Meep, on r2SCAN run on HfLa₆O₁₂ (space group R3̄, rhombohedral) finished: wire-grid extinction ratio at 365 nm = 0.0 dB, wire-grid transmittance at 365 nm = 96 %
Meep, on r2SCAN with the gap of HSE06 run on Ca₃NaO₆Ru (space group R3̄c, rhombohedral) finished: wire-grid extinction ratio at 365 nm = 4.4 dB, wire-grid transmittance at 365 nm = 83 %
an index that was given by hand run on BiSc₂Te (space group R3̄m, rhombohedral), gap: HSE06, wavelength: 365, period: 100, width: 30, height: 150 (remark: with an index that was given by hand) finished: wire-grid extinction ratio at 365 nm = 32.3 dB, wire-grid transmittance at 365 nm = 66 %, film's refractive index n at 365 nm = 2.65, film's extinction coefficient k at 365 nm = 2.83
Meep, on r2SCAN run on tetragonal cobalt(II) selenide (space group P4/nmm, tetragonal) finished: wire-grid extinction ratio at 365 nm = 15.3 dB, wire-grid transmittance at 365 nm = 64 %
Meep, on PBEsol run on WC-type hafnium monosulfide, gap: HSE06, wavelength: 365, period: 100, width: 30, height: 150 finished: wire-grid extinction ratio at 365 nm = 29.7 dB, wire-grid transmittance at 365 nm = 65 %
Meep, on r2SCAN run on Cu₅Si₂ (space group Cmcm, orthorhombic) finished: wire-grid extinction ratio at 365 nm = 25.2 dB, wire-grid transmittance at 365 nm = 67 %
Meep, on r2SCAN+U with the gap of HSE06 run on CrO₅Ti₂ (space group P1̄, triclinic) finished: wire-grid extinction ratio at 365 nm = 2.2 dB, wire-grid transmittance at 365 nm = 91 %
Meep, on r2SCAN run on WFeB (space group Pnma) finished: wire-grid extinction ratio at 365 nm = 35.9 dB, wire-grid transmittance at 365 nm = 65 %
Meep, on r2SCAN run on NTi₃Zn (space group Cmcm, orthorhombic) finished: wire-grid extinction ratio at 365 nm = 25.1 dB, wire-grid transmittance at 365 nm = 65 %
Meep, on r2SCAN+U with the gap of HSE06 run on HfO₆V₂ (space group Pbcn, orthorhombic) finished: wire-grid extinction ratio at 365 nm = 6.8 dB, wire-grid transmittance at 365 nm = 82 %
Meep, on r2SCAN run on Co₃Ga₉Y₂ (space group Cmcm, orthorhombic) finished: wire-grid extinction ratio at 365 nm = 37.6 dB, wire-grid transmittance at 365 nm = 65 %
Meep, on r2SCAN with the gap of HSE06 run on Ir₂O₇Sr₃ (space group P2/c, monoclinic) finished: wire-grid extinction ratio at 365 nm = 14.0 dB, wire-grid transmittance at 365 nm = 70 %